hexagonal YInO3 (P63cm, No. 185), point defect Te_In, 1 of 6 replaced
functional: GGA-PBEsol
substitution energy: 3.1 eV